Q: What does r2SCAN meta-GGA give for a (110) slab of CuSi (copper silicide) [Immm, orthorhombic]?
A: The surface formation energy is 0.94 J m-2.